Crystal	Symmetry	Case	Functional	Result
Ir4 Pd1 Ti11	C2	pair in the middle configuration	HSEsol	electronic density of states near the Fermi level (within about 0.4 eV) 0.770 states/eV per atom
cubic TiF$_3$	-	Cl$_\text{F}$, 1 out of 24	TM	electronic density of states near the Fermi level (within about 0.4 eV) 0.459 states/eV per atom; spin polarisation near the Fermi level 96.90 %; total spin magnetic moment of the cell 8 Bohr magnetons; maximum site-projected spin moment 1.021 Bohr magnetons
BaAgAl3	I4mm	neutral Ba vacancy, 25-atom cell	HSE	electronic density of states near the Fermi level (within about 0.4 eV) 0.386 states/eV per atom
Mg3Ga	Pmmn	neutral Mg vacancy (site 1 of 2), 32-atom cell	GGA-PBEsol	electronic density of states near the Fermi level (within about 0.4 eV) 0.378 states/eV per atom